At the Boltzmann equation in PET-OMAD, on a structure that the potential relaxed and DFT didn't level, PtCa₂O₄ in Cmmm (temperature: 300) shows an orientationally averaged κ_ph at T = 300 K from the BTE with MLIP force constants of 19.74 W/mK, a maximum directional lattice thermal conductivity κ_lat at T = 300 K (BTE with MLIP force constants) of 36.09 W/mK, a lattice thermal conductivity along the least conductive direction at 300 K (BTE, machine-learned potential) of 11.52 W/mK, an anisotropy factor κ_lat(max)/κ_lat(min) at T = 300 K from the BTE with MLIP force constants of 3.13, an average isotopically pure lattice thermal conductivity at 300 K (BTE, machine-learning potential) of 20.01 W/mK and a MLIP-BTE average phonon linewidth normalized by frequency at 300 K of 1.2 %.
At the DFT-PBEsol level, Al₂Os₂Si in I4/mmm shows a room-temperature resistivity of 40.3 μΩ cm.
At the DFT-PBEsol level, ZnBeZr in P6₃mc shows a logarithmic average phonon frequency ω_log of 19.9 meV and a λ⟨ω²⟩ of 197 meV².
According to DFT-r2SCAN, Ba₄LiB₃N₆ in R3m has an E_form of -1.19 eV atom⁻¹.
According to DFT-PBE, CsTiCl3 in P-6m2 has an E_form of -1.75 eV atom⁻¹. Experimentally, CsTiCl3 (P63/mmc) has a formation enthalpy of -245.7 kcal/mol, or -2.131 eV/atom.
At the r²SCAN+rVV10 level, InTeBr in Pnnm shows a largest principal effective mass of holes of 1.68 m0, an energy separation to the next band at the valence band maximum of 0.19 eV, a minimum energy separation to the next conduction band for states near the CBM of 0.46 eV, a closest approach in energy of the top valence band to the next lower band around the VBM of 0.00 eV and a mean in-plane effective mass of electrons m_e* of 0.21 m0.
At the r²SCAN+rVV10 level, YAsS in Pnma shows a hyperbolic bandwidth of 0.00 eV, a chroma in the L*a*b* color space of 11, a CIELAB lightness of 73, an a* of 1, a b* component in CIE L*a*b* color space of 11 and an integrated solar absorptance A_sol of an optically flat surface of 53 %.
At the r²SCAN, from the optical spectrum level, In₂PdMg₂ in P4mm (wavelength: 633, thickness: 10) shows an intraband plasma frequency of 6.64 eV.
According to DFT-HSE06, tetragonal TlS in I4/mcm has a computed bandgap of 1.29 eV. Experimentally, it has a band gap of 0.9 eV.
According to r²SCAN, of the electrons alone, at long wavelengths, VLiO₃ in R3c has an optical birefringence of 0.284 and an index of refraction (n) of 2.353.
According to DFT-r2SCAN, spinel MoLi₂O₄ has a net magnetization of 0.00 μB/atom.
At the DFT-r2SCAN level, TiFeGe in F-43m (remark: the magnetic order is undecided) shows a net magnetization of 0.00 μB/atom.
At the DFT-PBEsol level, Th3C2N in P-3m1 shows a logarithmic average phonon frequency ω_log of 27.4 meV, a clean-limit London penetration depth of 62 nm, a clean-limit coherence length of 39 nm, a superconducting gap variation over the Fermi surface of 14 % and a λ⟨ω²⟩ of 778 meV².
According to DFT-r2SCAN, Ca2PBr in R-3m has a volume of 27.1 Å³/atom.
According to DFT-HSE06, ZnLiBO₃ in P1̄ has a computed smallest direct gap of 5.75 eV.
At the DFT-r2SCAN level, SnK₂F₆ in P31c shows a ρ of 3.53 g/cm^3 and a cohesion energy of 4.11 eV atom⁻¹.
According to DFT-r2SCAN, Al₂IrLi₃ in P3̄m1 has a net magnetization of 0.00 μB/atom.
According to DFT-r2SCAN, BiRb₂H in Pnma has a ρ of 3.57 g/cm^3 and a decomposition energy ΔE_d (compound minus competing phases) of 16 meV/atom.
According to DFT-r2SCAN, ordered Cs₀.₅Na₀.₅Co₂As₂ in P4/mmm has a computed bandgap of 0.00 eV.
According to DFT-r2SCAN, BiCdPt in F4̄3m has an E_form of -0.31 eV atom⁻¹.
According to r²SCAN+rVV10, Y₃SeI₂ in R3̄m has an integrated solar absorptance A_sol of an optically flat surface of 42 %, a localised surface plasmon Q factor (−ε_1/ε_2) for 633 nm light of 0.38, a reflectivity at 633 nm of 59 %, a T_vis (daylight, 10 nm thick film) of 37 % and a polarised reflectance contrast ΔR at 633 nm of 2 points.
According to DFT-r2SCAN, ordered Na₀.₅Li₀.₅Pt in Imm2 has a net magnetization of 0.00 μB/atom.
At the DFT-r2SCAN level, YLaO₂Te in P4/nmm (temperature: 300) shows a four-phonon contribution to the total scattering rate of heat-carrying phonons at 300 K (BTE, r2SCAN) of 10 % and a phonon MFP at 50% of cumulative κ_L at 300 K from the Boltzmann transport equation with r2SCAN of 7.9 nm.
At the DFT-HSE06 level, K2LiGaF6 in Fm-3m shows a computed smallest direct gap of 9.03 eV.
At the DFT-HSE06 level, Cs₂CF₆ in Fm3̄m shows a computed bandgap of 7.91 eV.
According to LDA against the same mixture, Cu₂Li₃SbO₆ in C2/m (compare: mixture) has a ΔE_LDA vs. competing-phase mixture of 70 meV/atom.
At the DFT-HSE06 level, Mn₂MgSb₂ in P3̄m1 shows a computed bandgap of 0.96 eV.
At the DFT-r2SCAN level, OII-HfO₂ (remark: without LO-TO splitting) shows a highest optical phonon frequency at Γ of 706 cm^-1. Experiment gives HfO2 (monoclinic, P21/c) a highest zone-centre phonon of 774 cm⁻¹ (highest Raman-active mode, Raman spectroscopy).
According to DFT-r2SCAN, 3R-CuLaO₂ has an electron DOS mass of 1.91 m0, a lightest principal electron mass of 0.68 m0, a heaviest principal electron mass of 1.17 m0, a vertical energy gap from the conduction band edge to the next band up of 1.73 eV, a m*_DOS,h of 15.23 m0 and a minimum eigenvalue of the hole effective-mass tensor of 1.87 m0.
According to r²SCAN+rVV10, Sr₄C₁₃P₂ in P3̄ has a ρ of 3.25 g/cm^3, a decomposition energy ΔE_d (compound minus competing phases) of 8 meV/atom, a cohesion energy of 6.48 eV atom⁻¹ and a D(E_F) of 0.20 per eV per atom.
At the DFT-r2SCAN level, TiSb2O5 in C2/c shows an E_form of -2.06 eV atom⁻¹.
At the r²SCAN+rVV10 level, PbCa₂ in P6₃/mmc shows an E_form of -0.70 eV atom⁻¹. Measurements on PbCa2 (Pnma) find a formation enthalpy of -212 kJ/mol (298 K).